Computed values

Within HSE06@PBE, rhombohedral Hf3Ge3N8 (No. 146) is found to have a calculated band gap of 2.24 eV.

Within DFT (PBEsol), rhombohedral AlScGa2N4 (No. 160) is found to have a calculated band gap of 1.24 eV.